DFT results

| Formula | Space group | System | Functional | Phonon frequency below which 50% of the heat is carried [cm-1] | Phonon frequency below which 90% of the heat is carried [cm-1] |
|---|---|---|---|---|---|
| monoclinic CrNdOSe$_2$ | C2/m, #12 | T/K = 600 | DFT-r2SCAN | 67 | 151 |
| triclinic cupric tungstate | P$\bar{1}$, #2 | T/K = 600 | DFT-r2SCAN | 51 | 244 |
| full-Heusler AlTaFe$_2$ | - | T/K = 300 | DFT-r2SCAN | 75 | 181 |
| CaFe2O4-type Dy$_2$BaS$_4$ | - | T/K = 600 | r²SCAN+rVV10 | 42 | 104 |
| wurtzite AlAs | P63mc | at 600 K | DFT-r2SCAN | 78 | 124 |
| monoclinic Cr$_5$NiS$_8$ | P2/m, #10 | T/K = 300 | DFT-r2SCAN | 72 | 172 |
| hexagonal CrBeSm$_3$S$_7$ | P6$_3$, #173 | T/K = 300 | DFT-r2SCAN | 38 | 151 |
| monoclinic Mg$_2$Ag$_2$TeO$_6$ | C2/m, #12 | T/K = 600 | DFT-r2SCAN | 47 | 183 |
| triclinic BiY$_3$O$_7$ | P$\bar{1}$, #2 | T/K = 600 | DFT-r2SCAN | 50 | 217 |
| K2BaTa2O7 | I4/mmm | at 600 K | DFT-r2SCAN | 81 | 350 |
| KAuO2 | Pmmm | at 600 K | DFT-r2SCAN | 96 | 249 |
| half-Heusler IrZrSb | - | T/K = 600 | DFT-r2SCAN | 77 | 152 |
| monoclinic RuNiSe$_4$ | P2$_1$/c, #14 | T/K = 300 | DFT-r2SCAN | 86 | 150 |
| NaEuGeO4 | Pnma | at 300 K | DFT-r2SCAN | 50 | 123 |
| monoclinic Sn$_2$SeS | P2$_1$/m, #11 | T/K = 300 | r²SCAN+rVV10 | 42 | 142 |
| monoclinic BaMn$_3$P$_4$O$_{14}$ | P2$_1$/c, #14 | T/K = 300 | r²SCAN+U | 51 | 159 |
| rhombohedral bismuth scandium oxide | R$\bar{3}$, #148 | T/K = 300 | DFT-r2SCAN | 45 | 297 |
| monoclinic Ga$_2$Cu$_2$Te$_3$Se | C2, #5 | T/K = 600 | r²SCAN+rVV10 | 34 | 75 |
| InGeTe3 | R-3 | at 300 K | r²SCAN+rVV10 | 30 | 57 |
| cubic trihafnium tetranitride | - | T/K = 600 | DFT-r2SCAN | 95 | 366 |
| MnSc2HfS6 | R3 | at 600 K | DFT-r2SCAN | 44 | 166 |
| tetragonal MoGaMnO$_6$ | P4$_2$nm, #102 | T/K = 300 | r²SCAN+U | 92 | 220 |
| Ba3Er2Cu2PtO10 | C2/m | at 300 K | DFT-r2SCAN | 48 | 150 |
| rhombohedral VCrO$_3$ | R$\bar{3}$, #148 | T/K = 300 | r²SCAN+U | 116 | 270 |